HSE06 gives Cu2BeCl4 (I-42m, No. 121) (at a pressure of 4 GPa) a lattice constant a of 5.195 Å, a density of 3.514 g/cm³, a mean distance to the nearest neighbour of 2.088 Å, a shortest distance from Cl to its first shell of neighbours of 2.005 Å, a longest distance from Cl to its first shell of neighbours of 2.294 Å and a change in volume of -11.14 %.

PBEsol predicts that Li2Pb2Se3 (C2/m) has a hole mass (harmonic mean over directions) of 0.534 m_e, a shear modulus (Hill average) of 15.33 GPa, a Young's modulus (Hill average) of 37.73 GPa, a highest zone-centre vibration of the computed cell of 368.9 cm⁻¹, a Poisson's ratio (Hill average) of 0.231 and a longitudinal speed of sound in a polycrystal of 2.613 km/s.

MACE-MPA-0+D3(BJ) (machine-learned potential) predicts that PtNaPO4 (I4/mcm, No. 140) has a formation energy of -1.67 eV per atom.

HSE06 predicts that Pt4Zn3Al (I4/mmm) has a lowest optical phonon at the zone centre (negative if imaginary) of 70.55 cm⁻¹.

PET-OMat-S+D3(BJ) (machine-learned potential) predicts that MgVI4 (R-3m) (+2.4% uniaxial strain along [11-20]) has a lowest optical phonon at the zone centre (negative if imaginary) of 13.95 cm⁻¹.

HSE06 predicts that Al2In4PAs5 (P3m1, No. 156) has a mean electron effective mass of 0.08 electron masses.

HSE06 gives Rb3TeF (Pm-3m) (+3% biaxial strain in the (001) plane, other dimensions held) a calculated smallest direct gap of 2.684 eV, an energy relative to the unstrained cell of 8.192 meV/atom and a mean in-plane stress, positive in tension of 1.178 GPa.

PBEsol gives GaAlSc2N4 (C2/m, No. 12) ((001)-plane biaxial strain: -1.2%) (remark: without LO-TO splitting) a highest zone-center phonon frequency of 674 cm⁻¹.

HSE06 gives Nb2PdSe6 (C2/m, No. 12) a calculated band gap of 0.00 eV.

SevenNet-l3i5 (machine-learned potential) predicts that NiNbTa (Fmmm, No. 69) has a lowest optical phonon at the zone centre (negative if imaginary) of 89.53 cm⁻¹.

MACE-MPA-0 (machine-learned potential) gives La2Rh4NiPdB2 (I4/mmm) (-1.5% uniaxial strain along [001]) a volume of 15.5 Å³ per atom.

LDA gives Ge3SeTe2 (P3m1) (-1.2% biaxial strain in the (0001) plane) a calculated smallest direct gap of 0.509 eV.

r2SCAN predicts that Al2La6O (Fm-3m, No. 225) (+0.75% uniaxial deformation along [110]) has a volume of 28.9 Å³ per atom.

PBEsol predicts that AlGa3Sb4 (Amm2, No. 38) (+1.2% uniaxial deformation along [001]) has a volume of 28.8 Å³ per atom.

r2SCAN gives Au8SeF6 (R-3, No. 148) (remark: without LO-TO splitting) a highest zone-center phonon frequency of 290 cm⁻¹.

PBEsol predicts that MnV2 (I4/mmm, No. 139) has a volume of 11.9 Å³ per atom.

GW (G0W0 from r²SCAN) gives In2BaP2 (P6_3/mmc, No. 194) a calculated band gap of 0.73 eV.

HSE06 predicts that AgZrMg4 (P4/mmm, No. 123) (remark: doubtful: it includes the strain energy of another functional's geometry) has a formation energy of -0.06 eV per atom.

r²SCAN+D3(BJ) predicts that NbHf2Se2Te4 (P3m1, No. 156) (+0.5% uniaxial deformation along [11-20]) has a volume of 27.6 Å³ per atom.

r2SCAN predicts that Ir2CoScB2 (Cccm, No. 66) has a mean distance from Co to its 4 nearest neighbours of 2.111 Å.

PBEsol gives Hg3CdRh2 (Cmmm, No. 65) a volume of 17.5 Å³ per atom.

PBEsol gives NiTiSi4 (P4/mmm, No. 123) ((100)-plane biaxial strain: +0.8%) a volume of 14.6 Å³ per atom.

r2SCAN gives ZnCd4S5 (R3m, No. 160) a lattice constant a of 4.078 Å, a lattice constant c of 50.37 Å, a density of 4.637 g/cm³ and a mean distance to the nearest neighbour of 2.479 Å.

WC gives Sc6Mg2NO (Fm-3m, No. 225) (remark: doubtful: the average over energy may be far from the value at the Fermi level itself, and can even change the other way) a density of states within about 0.2 eV of the Fermi level of 0.791 states/eV per atom.